DFT results

r2SCAN run on tetragonal Sc2Pd2Sn (100) (space group P4/mbm), 7.5 Å film finished: calculated energy band gap = 0.00 eV
DD-r²SCANH run on rhombohedral ZnO (space group R3m) finished: calculated maximum gap around the Fermi energy = 3.233 eV, calculated E_LUMO − E_HOMO = 3.233 eV [experiment: ZnO (P63mc): band gap 3.4 eV (298 K)]
SevenNet-l3i5 (machine-learned potential) run on monoclinic CsFeI3 (space group C2/m) finished: mean atomic volume = 49.3 Å3/atom
HSE12 run on ordered W0.5Mo0.5Ge2, (110) slab, about 9 Å thick, with Ti for the outermost Mo finished: electronic density of states near the Fermi level (within about 0.2 eV) = 0.367 states/eV per atom
vdW-DF2 run on tetragonal ordered NbW0.8Mo0.2 (space group P4/mmm) finished: electronic density of states near the Fermi level (within about 0.2 eV) = 0.647 states/eV per atom
r2SCAN run on monoclinic Zr2PdSe6 (100) (space group C2/m), 9.9 Å film (remark: doubtful: the gap is so narrow that the bands may be crossed or inverted) finished: calculated direct band gap = 0.122 eV
MACE-MPA-0 (machine-learned potential) run on RbCuH2 (space group Fd-3m) finished: mean atomic volume = 15.5 Å3/atom
rev-vdW-DF2 run on rhombohedral Zr6NbC7 (space group R-3m), neutral zirconium-site vacancy (V(Zr)) (site 2 of 3), 42-atom cell, from the pure elements (remark: doubtful: it includes the strain energy of another functional's geometry) finished: formation energy = 8.34 eV